Calculated properties

PBEsol gives Si: silicon with 1 C and 2 Si added, structure 44aae7 an E_rel (start = 0) of 2.12 eV.